DFT results

## amorphous In-Ga oxide (In:Ga = 3:1), Ga atom (with a share of the trapped electrons; neighbours O at 1.84, 1.87 and 1.89 Å; nearest metal In at 2.83 Å; 1.77 Å from the defect) at an O vacancy (charge 0; the missing O was bonded to 2 In and 2 Ga; nearest metals Ga at 1.8 Å, In at 1.9 Å, Ga at 2.2 Å, In at 2.7 Å and Ga at 3.3 Å)
DFT-r2SCAN results
remark: not checked against measurements; a learned potential made the glass; it may ionize in a larger cell; with the core hole its sign may differ
initial-state Ga 1s binding-energy shift (relative to its element's mean in the defect-free film): -0.29 eV
initial-state Ga 1s binding-energy shift (relative to the same atom without the defect): -0.02 eV

## amorphous Ga2O3, Ga atom (bonded to 5 O; 3.21 Å from the defect) at interstitial H (charge -1; as a hydroxyl; nearest metals Ga at 2.4 Å, Ga at 2.5 Å, Ga at 2.5 Å, Ga at 2.6 Å and Ga at 2.9 Å)
DFT-r2SCAN results
remark: not checked against measurements; a learned potential made the glass; metals trap two of the electrons, and in HSE06 such forms are almost never as stable as charge +1; without the cell's charged background, about 0.2 eV higher per unit of positive charge; with the core hole its sign may differ
initial-state Ga 1s binding-energy shift (relative to its element's mean in the defect-free film): -0.04 eV
initial-state Ga 1s binding-energy shift (relative to the same atom without the defect): 0.03 eV

## InGaZnO4 in a low-density amorphous state at 5.53 g/cm³, Ga atom (bonded to 5 O; 3.28 Å from the defect) at an O vacancy holding one H (charge +1; as H on metal; the missing O was bonded to 3 In and 1 Ga; nearest metals Ga at 1.9 Å, In at 2.5 Å, In at 2.5 Å, In at 2.6 Å and Ga at 3.3 Å)
DFT-r2SCAN results
remark: not checked against measurements; a learned potential made the glass; without the cell's charged background, about 0.2 eV higher per unit of positive charge; with the core hole its sign may differ
initial-state Ga 1s binding-energy shift (relative to its element's mean in the defect-free film): 0.32 eV
initial-state Ga 1s binding-energy shift (relative to the same atom without the defect): 0.11 eV

## amorphous 2:1:2 indium-gallium-zinc oxide, Ga atom (bonded to 4 O and 1 H; to 4 O without the defect; 1.76 Å from the defect) at interstitial H (charge -1; as H on metal; nearest metals Ga at 1.7 Å, Ga at 1.8 Å, In at 2.7 Å, Zn at 3.0 Å and Ga at 3.3 Å)
DFT-r2SCAN results
remark: not checked against measurements; a learned potential made the glass; usually not the lowest form at this charge; without the cell's charged background, about 0.2 eV higher per unit of positive charge; with the core hole its sign may differ
initial-state Ga 1s binding-energy shift (relative to its element's mean in the defect-free film): -0.31 eV
initial-state Ga 1s binding-energy shift (relative to the same atom without the defect): -0.05 eV